DFT results

monoclinic ZrO$_2$, titanium-fluorine pair ($\mathrm{Ti_{Zr}}$–$\mathrm{F_{i}}$), charge -2, spin 1/2, about C1 symmetry, nucleus: Ti with 7 O at 1.97 to 2.44 Å, part of the defect and with the most spin by DD-PBE0 on HSE06 geometries (remark: transition-metal guests' couplings missed their lab check; the orbital term is left out, and may be large) -> axial ⁴⁷Ti hyperfine coupling b (A∥ = a + 2b) 15.8 MHz
MgO (Fm-3m), Ga on Mg's site next to Ti on Mg's site, charge -1, spin 1, about C2v symmetry, nucleus: Ti with 6 O at 2.16 to 2.28 Å, part of the defect and with the most spin by PBEsol on HSE06 geometries (remark: transition-metal guests' couplings missed their lab check; the orbital term is left out, and may be large) -> axial ⁴⁷Ti hyperfine coupling b (A∥ = a + 2b) -6.50 MHz